the Mg2CdZnS4 (010) surface (Cm) (slab thickness = 4.0 Å) was studied in DFT (r2SCAN), where its calculated smallest valence-to-conduction band gap at the same k-point equals 3.613 eV.
Ti7Cr6 (R-3m) was studied in DFT (PBEsol) (remark: without LO-TO splitting), where its top zone-centre optical mode equals 363 cm^-1.